Computed values

F₈Sn₂Zr [C2/m, no. 12] | rVV10 | volume 17.2 Å³ per atom
Mn₄ScTi [F4̄3m, no. 216] | SevenNet-0 (machine-learned potential) | formation energy -0.25 eV per atom
Pb₂SeTe [P4/nmm, no. 129] | HSE06 (remark: doubtful: it includes the strain energy of another functional's geometry) | formation energy -0.52 eV per atom
CoNi₄Pd [Cmmm, no. 65] | PET-OMat-S (machine-learned potential) | volume 11.6 Å³ per atom
AlLa [Pm3̄m, no. 221] | AM05 | volume 26.4 Å³ per atom
AuPtRhZr [Pmmm, no. 47] | PET-MAD-S 1.6 (machine-learned potential) | bulk modulus 184 GPa
BaSnTe₂ [P4/mmm, no. 123] | PBEsol | volume 37.1 Å³ per atom
FeInRh₂ [P4/mmm, no. 123], at 12 GPa | HSE06 | density of states within about 0.2 eV of the Fermi level 0.177 states/eV per atom | spin polarisation near the Fermi level 36.39 % | largest spin moment on one atom 3.717 μB
AgPtTi [I4mm, no. 107] | r2SCAN | lowest optical phonon at the zone centre (negative if imaginary) 125.8 cm⁻¹
Al₃Rh₂Ti [P4/mmm, no. 123], +1.5% equibiaxial strain in (001), other strain components zero | PBEsol | density of states within about 0.2 eV of the Fermi level 0.419 states/eV per atom | energy relative to the unstrained cell 7.256 meV/atom | mean in-plane stress, positive in tension 5.409 GPa
FeHfNb [Imma, no. 74], constrained to the TaNbFe lattice | PBEsol | lowest optical phonon at the zone centre (negative if imaginary) 63.01 cm⁻¹
GeSiSn [C2/m, no. 12] | r²SCAN+rVV10 | volume 25.2 Å³ per atom